First-principles data

According to r2SCAN, orthorhombic hafnium tin oxide HfSnO4 (space group Cmmm, #65) has a net magnetic moment μ of 0.0 Bohr magnetons per atom.
At the PBEsol level, orthorhombic CoNi2 intermetallic (space group Pnma, #62) shows a lowest principal resistivity ρ_min at 300 K (phonon scattering only) of 1.91 micro-ohm cm, a mean spin polarisation of the phonon-limited current of 94 %, an abs(mean current spin polarization), e–ph scattering only of 94 % and a largest phonon-limited transport spin polarisation along any direction of 96 %.
According to Boltzmann equation in r²SCAN, orthorhombic magnesium cadmium vanadium oxide Mg2CdV2O8 (space group Cmce, #64) has a wave-like tunneling fraction of the lattice thermal conductivity at 300 K calculated with r2SCAN of 12 %, a lattice thermal conductivity anisotropy ratio κ_max/κ_min at 300 K (BTE, r2SCAN) of 1.21, a minimum over directions of the lattice thermal conductivity κ_l at 300 K from r2SCAN Boltzmann transport of 3.73 W/m-K, a r2SCAN average phonon linewidth-to-frequency ratio at 300 K of 2.4 % and a κ_l,avg (300 K, phonon BTE, r2SCAN) of 4.08 W/m-K.
At the HSE06 level, orthorhombic platinum iodide PtI2 (space group Pnnm, #58) shows a calculated smallest valence-to-conduction band separation at the same k-point of 2.46 eV.
At the r²SCAN with the gap of HSE06, with independent particles level, tetragonal Hf3Zr4SiO16 (space group P-42m, #111) shows a highest principal refractive index n_max (λ → ∞) of 2.11 and a WDD single-effective-oscillator energy E_o of 10.4 eV.
According to r2SCAN, the (10-1) surface of low tridymite (SiO2) (space group Cc, #9) (remark: may be polar) has a surface energy γ of 2.2 J/m^2. Experiment gives SiO2 (amorphous) a mean surface energy of 0.259 J/m² (296 K, surface in air, HF solution calorimetry).
According to PBEsol, with the gap widened to HSE06's, monoclinic beryllium phosphide BeP2 (space group P21/c, #14) (carriers: electrons) has a high-frequency dielectric constant with the band gap corrected to the HSE06 value of 8.2 and a static dielectric constant ε_0 with a scissor correction to the HSE06 gap of 8.5.
According to r2SCAN, 4H-SiC (space group P63mc) has a D_calc of 3.22 g cm⁻³, an energy relative to competing phases of -299 meV atom⁻¹ and a cohesive energy E_c of 6.44 eV per atom. When it is measured, the density is 3.21 g/cm³ (4H). When SiC (phase not stated) is measured, the cohesive energy is 295 kcal/mol.
At the HSE06 level, orthorhombic AsBrF2 (space group Pca21, #29) shows a calculated smallest valence-to-conduction band separation at the same k-point of 5.45 eV and a calculated band gap including spin-orbit coupling of 5.22 eV.
At the HSE06+D3 level, monoclinic Mg2GeS3 (space group P21/c, #14) shows a calculated smallest valence-to-conduction band separation at the same k-point of 1.28 eV, a D_calc of 3.42 g cm⁻³ and an energy relative to competing phases of 75 meV atom⁻¹.
At the r2SCAN level, tetragonal Ga2GeTe (space group I-42d, #122) (temperature: 300, carriers: holes, doping: 19) shows a fraction of hole scattering due to polar phonons in the pure crystal at 300 K of 76 %, a hole POP scattering rate at 300 K (undoped crystal) of 13.7 per ps, a DP constant for holes of 1.8 eV and an ε_inf specified in the AMSET settings of 13.6.
According to r²SCAN+rVV10, cubic tin iridium telluride SnIrTe (space group P213, #198) has a D_calc of 10.85 g cm⁻³, an energy relative to competing phases of 158 meV atom⁻¹, a cohesive energy E_c of 4.78 eV per atom and a DOS(E_F) of 0.78 per eV per atom.
According to r2SCAN, orthorhombic tin silicide SnSi4 (space group Cmcm, #63) has an average volume per atom of 23 Å³ per atom.
According to r2SCAN, tetragonal Al8Si15As9 (space group P-4m2, #115) has a bulk modulus B of 83 GPa.
At the r2SCAN level, rhombohedral tantalum zinc aluminum germanide Ta2Zn3Al14Ge (space group R-3m, #166) shows a net magnetic moment μ of 0.0 Bohr magnetons per atom.
At the Boltzmann equation in r²SCAN level, RbBaIn2(PO4)3 (space group P213) (temperature: 300) shows a r2SCAN average phonon linewidth-to-frequency ratio at 300 K of 18.8 %.